According to r²SCAN-L, an Au_Si center in beta-Y₂Si₂O₇ (1 in every 6 substituted) (remark: doubtful: it includes the strain energy of another functional's geometry) has a substitution energy of 11.4 eV.
According to HSE06, a Si_Sb center (site 5 of 5) in rhombohedral In₂Al₆As₃Sb₅ (space group #160) (1 in every 15 substituted) (remark: doubtful: it includes the strain energy of another functional's geometry) has a substitution energy of 1.4 eV.
At the r2SCAN level, Si substituting for Al (site 1 of 2) in Ga4Al3Sb7 (space group P1) (1 in 6) (remark: doubtful) shows a substitution energy of 1.7 eV.
At the LDA level, a Ge_P center (site 1 of 2) in monoclinic NaP₂SbS₆ (space group #4) (1 in every 8 substituted) (remark: doubtful: it includes the strain energy of another functional's geometry) shows a substitution energy of 1.2 eV.
At the r2SCAN level, an In_Zn center (site 2 of 3) in trigonal Cd₃Zn₃Se₂Te₄ (space group #156) (1 in every 9 substituted) (remark: doubtful: the k-mesh, or the interpolation on it, may be too coarse) shows a substitution energy of 1.0 eV.
At the r2SCAN level, a Cd_In center in tetragonal BaAuIn₂Ge (space group #107) (1 in every 10 substituted) (remark: doubtful) shows a substitution energy of 0.2 eV.
According to PBEsol, a Ba_K center (9-fold site) in triclinic K₂HZnSbS₄ (space group #2) (1 in every 8 substituted) has a substitution energy of -0.8 eV.
According to r²SCAN+SOC, vanadium replacing palladium in pyrite-type PdSe₂ (1 in every 8 substituted) (remark: doubtful: it includes the strain energy of another functional's geometry) has a substitution energy of -0.9 eV.